Crystal & Space group & System & Functional & Result \\
\hline
Rb6Ag6SbSe17 & C2 & - & HSE06 & theoretical widest gap near the Fermi level 1.216 eV; theoretical gap between filled and empty levels 1.216 eV; largest spin moment on one atom 0.304 μB \\
Ti7Al & Fm-3m & neutral titanium vacancy defect (v_Ti) (next to 2 Al and 10 Ti), 32-atom cell, Ti-rich & PBEsol & formation energy 2.1 eV \\